Calculated properties

When tetragonal neodymium hydride oxide (NdHO) in P4/nmm, No. 129 is calculated with r²SCAN shifted to the HSE06 gap (remark: 4f levels left out), the optical absorption edge at 1 μm⁻¹ (direct transitions only) is 4.05 eV, the calculated offset of the absorption onset above the band gap is 1.05 eV, the optical absorption edge at 10 μm⁻¹ (direct transitions only) is 4.48 eV, the direct absorption coefficient at 589 nm is 0.00 per μm and the ideal solar conversion efficiency of a 0.5 micron thick PV cell without phonon-assisted absorption is 0.0 %. When tetragonal BaZn₂Hf₂O₇ in I4/mmm, No. 139 is calculated with r²SCAN shifted to the HSE06 gap, the optical absorption edge at 1 μm⁻¹ (direct transitions only) is 5.23 eV, the calculated offset of the absorption onset above the band gap is 0.60 eV, the optical absorption edge at 10 μm⁻¹ (direct transitions only) is 5.97 eV, the direct absorption coefficient at 589 nm is 0.00 per μm and the ideal solar conversion efficiency of a 0.5 micron thick PV cell without phonon-assisted absorption is 0.0 %. When RbCeNbO5 in C2/c is calculated with r²SCAN shifted to the HSE06 gap, the optical absorption edge at 1 μm⁻¹ (direct transitions only) is 4.53 eV, the calculated offset of the absorption onset above the band gap is 0.58 eV, the optical absorption edge at 10 μm⁻¹ (direct transitions only) is 4.74 eV, the direct absorption coefficient at 589 nm is 0.00 per μm and the ideal solar conversion efficiency of a 0.5 micron thick PV cell without phonon-assisted absorption is 0.0 %. When orthorhombic Ra₃SrS₄ in Cmmm, No. 65 is calculated with r²SCAN+rVV10 shifted to the HSE06 gap, the optical absorption edge at 1 μm⁻¹ (direct transitions only) is 3.26 eV, the calculated offset of the absorption onset above the band gap is 0.07 eV, the optical absorption edge at 10 μm⁻¹ (direct transitions only) is 3.89 eV, the direct absorption coefficient at 589 nm is 0.00 per μm and the ideal solar conversion efficiency of a 0.5 micron thick PV cell without phonon-assisted absorption is 2.5 %. We ran r²SCAN+U shifted to the HSE06 gap on monoclinic FeSn₂F₆ in P2₁/c, No. 14 and found that its optical absorption edge at 1 μm⁻¹ (direct transitions only) is 5.12 eV, its calculated offset of the absorption onset above the band gap is 1.60 eV, its optical absorption edge at 10 μm⁻¹ (direct transitions only) is 5.34 eV, its direct absorption coefficient at 589 nm is 0.00 per μm and its ideal solar conversion efficiency of a 0.5 micron thick PV cell without phonon-assisted absorption is 0.1 %. When α-manganese(IV) fluoride is calculated with r²SCAN+U shifted to the HSE06 gap, the optical absorption edge at 1 μm⁻¹ (direct transitions only) is 4.27 eV, the calculated offset of the absorption onset above the band gap is 0.09 eV, the optical absorption edge at 10 μm⁻¹ (direct transitions only) is 5.55 eV, the direct absorption coefficient at 589 nm is 0.00 per μm and the ideal solar conversion efficiency of a 0.5 micron thick PV cell without phonon-assisted absorption is 0.0 %. When hexagonal RbKRh₂O₄ in P-6m2, No. 187 is calculated with r²SCAN shifted to the HSE06 gap, the optical absorption edge at 1 μm⁻¹ (direct transitions only) is 3.57 eV, the calculated offset of the absorption onset above the band gap is 0.38 eV, the optical absorption edge at 10 μm⁻¹ (direct transitions only) is 3.68 eV, the direct absorption coefficient at 589 nm is 0.00 per μm and the ideal solar conversion efficiency of a 0.5 micron thick PV cell without phonon-assisted absorption is 0.9 %. We ran r²SCAN shifted to the HSE06 gap on triclinic YSbO₄ in P-1, No. 2 and found that its optical absorption edge at 1 μm⁻¹ (direct transitions only) is 4.59 eV, its calculated offset of the absorption onset above the band gap is 0.25 eV, its optical absorption edge at 10 μm⁻¹ (direct transitions only) is 5.33 eV, its direct absorption coefficient at 589 nm is 0.00 per μm and its ideal solar conversion efficiency of a 0.5 micron thick PV cell without phonon-assisted absorption is 0.0 %.